rev-vdW-DF2 gives Mo(C2H5)F3 adsorbed on Mo(110) an intra-adsorbate C–C bond length of 1.53 angstrom and a longest Mo–F bond in the adsorbed species of 2.09 angstrom.
rev-vdW-DF2 predicts that CH3CH2CH2CH3 on the Si-terminated (10-12) surface of NbSi2 has an intra-adsorbate C–C bond length of 1.53 angstrom.
rev-vdW-DF2 gives SiCl3OCH(CH3)2 adsorbed on Si-terminated C54-TiSi2(111) an intra-adsorbate C–C bond length of 1.52 angstrom, a d_C–O of the adsorbed species of 1.46 angstrom, a d_O–Si of the adsorbed species of 1.61 angstrom and a longest Si–Cl bond in the adsorbed species of 2.06 angstrom.
rev-vdW-DF2 predicts that CH3CH2CH2CH3 adsorbed on W(110) has an intra-adsorbate C–C bond length of 1.52 angstrom.
rev-vdW-DF2 predicts that Ni/Si-terminated NiSi(111) with adsorbed CH3CH2CH3 has an intra-adsorbate C–C bond length of 1.53 angstrom.
rev-vdW-DF2 gives Al/Sc-terminated Al3Sc(111) with adsorbed CH3CH2CH2CH3 an intra-adsorbate C–C bond length of 1.53 angstrom.
rev-vdW-DF2 predicts that Al(N(CH3)2)(Me-amd) adsorbed on Al/Ni-terminated NiAl(110) (Me-amd: N,N'-dimethylacetamidinate) has an intra-adsorbate C–C bond length of 1.49 angstrom.
rev-vdW-DF2 gives Al(N(CH3)2)2(Me-amd) adsorbed on Al-terminated θ-CuAl2(001) (Me-amd: N,N'-dimethylacetamidinate) an intra-adsorbate C–C bond length of 1.53 angstrom.